Simulation summary

When sulfur hopping between interstitial positions in RhSi (Pnma, orthorhombic) (S kicks out Si and takes its lattice site en route) is calculated with r2SCAN (remark: not checked against measurements), the E<sub>m</sub> along [010] (no ZPE) is 1.37 eV and the E<sub>m</sub> along [010] (with ZPE) is 1.33 eV.